Computed values

Compound & Space group & System & Method & Mean shielding of ⁷Li [ppm] & Spread of ⁷Li's shielding between its sites [ppm] \\
\hline
Li2O & Pnma & element: Li & r²SCAN-L & 86.3 & 1 \\